When a free-standing rutile (P42/mnm) GeO2(110) slab with 6 cation layers (2×1 cell, bare, doped with 2 La for Ge and 1 O vacancy per 36 Å² cell, dopants in the outermost cation layer) is calculated with r2SCAN+rVV10 (remark: not checked against measurements), the mean CN_eff(La) is 5.5, the mean La bond distance is 2.396 Å, the mean net atomic charge of La from Bader analysis is 2.21 e, the shortest interatomic distance d(La–La) is 3.70 Å, the separation of the closest La–V_O pair is 0.68 Å and the average change in host bond vectors far from the dopant sites is 0.01 Å.